Calculated properties

We ran r²SCAN+rVV10 on the cubic ZnFe2O4 (100)/monoclinic Ga2O3 (100) interface and found that its ideal work of separation is 1.30 J/m2, its minimum distance across the interface d_min is 1.89 Å and its interfacial dipole is 0.368 eV. We ran r²SCAN+rVV10 on the hexagonal CuScO2 (11-22)/tetragonal CuGaSe2 (101) interface and found that its ideal work of separation is 1.24 J/m2, its minimum distance across the interface d_min is 1.85 Å and its interfacial dipole is -0.956 eV. When the rhombohedral InSe (0001)/tetragonal Bi2O2Te (101) interface is calculated with r²SCAN+rVV10, the ideal work of separation is 0.297 J/m2, the minimum distance across the interface d_min is 3.42 Å and the interfacial dipole is 0.156 eV. We ran r²SCAN+rVV10 on P63/m Si3N4(10-10) on Pnma YCrO3(001) and found that its ideal work of separation is 2.33 J/m2 and its minimum distance across the interface d_min is 1.65 Å. When the tetragonal La2BiO2 (101)/cubic Au (110) interface is calculated with r²SCAN+rVV10, the ideal work of separation is 1.41 J/m2, the minimum distance across the interface d_min is 2.70 Å and the contact potential across the interface is -1.63 eV. We ran r²SCAN+rVV10 on R3m ZrCl2(0001) on P63mc ZnO(0001)A and found that its ideal work of separation is 0.437 J/m2, its minimum distance across the interface d_min is 3.22 Å and its interfacial dipole is -0.495 eV. When P42/mnm TiO2(110) on Fm-3m NaI(110), fit 2 is calculated with r²SCAN+rVV10, the ideal work of separation is 0.667 J/m2, the minimum distance across the interface d_min is 2.21 Å and the interfacial dipole is 0.484 eV. When the cubic Au (111)/orthorhombic TiGe2 (010) interface is calculated with r²SCAN+rVV10, the ideal work of separation is 2.31 J/m2, the minimum distance across the interface d_min is 2.50 Å and the contact potential across the interface is 0.596 eV. When the monoclinic HfS3 (001)/orthorhombic RuSb2 (110) interface is calculated with r²SCAN+rVV10, the ideal work of separation is 0.425 J/m2, the minimum distance across the interface d_min is 2.54 Å and the interfacial dipole is 1.15 eV. When the orthorhombic K2SO4 (100)/rhombohedral Bi2Se3 (0001) interface is calculated with r²SCAN+rVV10, the ideal work of separation is 0.153 J/m2, the minimum distance across the interface d_min is 3.27 Å and the interfacial dipole is -0.0979 eV. We ran r²SCAN+rVV10 on the HfGeO4 (001)/Cd (0001) interface (remark: this method failed a lab check: a work of adhesion's change between two substrates) and found that its ideal work of separation is 0.500 J/m2, its work of adhesion Wad (at most 2γ_metal) is 0.497 J/m2 and its contact angle θ is 85.3 °. When the LaScO3 (100)/Ir (001) interface is calculated with r²SCAN+rVV10 (remark: this method failed a lab check: a work of adhesion's change between two substrates), the ideal work of separation is 2.14 J/m2, the work of adhesion Wad (at most 2γ_metal) is 2.14 J/m2 and the contact angle θ is 113 °. When the hexagonal LaZn5 (11-21)/tetragonal Ti5Si4 (101) interface is calculated with r²SCAN+rVV10, the ideal work of separation is 2.72 J/m2, the minimum distance across the interface d_min is 2.33 Å and the contact potential across the interface is -0.984 eV. When the tetragonal RuO2 (101)/cubic YB6 (110) interface is calculated with r²SCAN+rVV10, the ideal work of separation is 2.81 J/m2, the minimum distance across the interface d_min is 1.36 Å and the contact potential across the interface is -0.142 eV. We ran r²SCAN+rVV10 on the cubic Cr (110)/tetragonal FeNi (100) interface and found that its ideal work of separation is 4.47 J/m2, its minimum distance across the interface d_min is 2.36 Å and its contact potential across the interface is 0.488 eV. We ran r²SCAN+rVV10 on the tetragonal Sn (110)/rhombohedral KPrTe2 (0001) interface (remark: this method failed a lab check: work of separation) and found that its ideal work of separation is 0.284 J/m2. We ran r²SCAN+rVV10 on the trigonal SrZn2As2 (10-11)/cubic BaSnO3 (100) interface and found that its ideal work of separation is 1.62 J/m2, its minimum distance across the interface d_min is 2.18 Å and its interfacial dipole is 0.0316 eV. When the cubic Ag (111)/cubic Pd (111) interface, lattice match 4 is calculated with r²SCAN+rVV10, the ideal work of separation is 3.34 J/m2, the minimum distance across the interface d_min is 2.81 Å and the contact potential across the interface is -0.575 eV. When the cubic Gd2O3 (110)/cubic KF (100) interface is calculated with r²SCAN+rVV10, the ideal work of separation is 0.903 J/m2, the minimum distance across the interface d_min is 2.31 Å and the interfacial dipole is 1.30 eV. When the cubic CsF (100)/cubic BaSnO3 (100) interface is calculated with r²SCAN+rVV10, the ideal work of separation is 1.69 J/m2, the minimum distance across the interface d_min is 2.12 Å and the interfacial dipole is -2.50 eV. We ran r²SCAN+rVV10 on Fm-3m BaF2(111) on Fdd2 Ag2O3(110) and found that its ideal work of separation is 0.509 J/m2, its minimum distance across the interface d_min is 2.32 Å and its interfacial dipole is -0.480 eV. When the hexagonal Zr2InN (0001)/cubic Cu (110) interface, lattice match 3 is calculated with r²SCAN+rVV10, the ideal work of separation is 3.79 J/m2, the minimum distance across the interface d_min is 2.49 Å and the contact potential across the interface is 0.0372 eV. We ran r²SCAN+rVV10 on the cubic LaMg (100)/cubic Na2O (111) interface (remark: this method failed a lab check: work of separation) and found that its ideal work of separation is 0.920 J/m2. When C2/m MgMoO4(110) on F-43m AlAs(110) is calculated with r²SCAN+rVV10, the ideal work of separation is 0.604 J/m2, the minimum distance across the interface d_min is 1.80 Å and the interfacial dipole is -1.76 eV.